Computed values

With PBE+rVV10L, we obtain for TaMoIn6 (space group P4/mmm) (+1.5% biaxial strain in the (100) plane) (remark: doubtful) a N(E) within ~0.2 eV of E_F of 0.324 states/eV per atom and a spin polarization near E_F of 26.23 %.
With PBEsol, we obtain for tetragonal PbTiO3 (space group P4mm) (-1.5% biaxial strain in the (110) plane, other dimensions held) a static dielectric constant ε_0 of 85.8. In experiments on unstrained PbTiO3 (perovskite, P4mm), the static permittivity is 200 (approximate value).